Q: What does HSE06 give for TbCsSiS$_4$ in P2$_1$2$_1$2$_1$ (remark: 4f levels left out)?
A: The calculated E$_{gap}$ is 3.9 eV.

Q: What does HSE06 give for CsCo2RhCl8 in R-3?
A: The calculated E$_{gap}$ is 3.0 eV.

Q: What does GW (G0W0 from r2SCAN) give for Mg6SnO8 in Fm-3m?
A: The calculated E$_{gap}$ is 6.8 eV.

Q: What does HSE06 give for VPO$_4$·H$_2$O in C2/c?
A: The calculated E$_{gap}$ is 3.4 eV.